formula  space group  method  electron effective mass [m_0]
In2NpBr6  P21/c, #14  r²SCAN+rVV10  19.00
K2VBr2Cl4  I4/m, #87  r²SCAN+U+rVV10  2.80
KBeP3O9  P212121, #19  r²SCAN  0.56
K2Hg2(SO3)Cl4  P21/m, #11  r²SCAN  1.10
Nb3SeCl7  P3m1  r²SCAN+rVV10  3.30
Bi4ZnO9  P2/c, #13  r²SCAN  1.40
RbNaCoO3  C2/c, #15  r²SCAN+U  2.10
Rb2KTlF6  C2/m, #12  r²SCAN  0.90
Zn2VO4  C2/m, #12  r²SCAN+U  3.70
Na3DyBi2S6  C2/m, #12  r²SCAN  0.61
SrTe2  I4/mcm  r²SCAN+rVV10  0.44
BaCaCdAs2  Cmc21  r²SCAN+rVV10  0.36
KCu2NbSe4  Ama2  r²SCAN+rVV10  1.90
RbLi3S2  C2/m, #12  r²SCAN  0.41
SrAg2SnSe4  I222, #23  r²SCAN+rVV10  0.27
SrBi2O(BO3)2  P63/m  r²SCAN+rVV10  2.40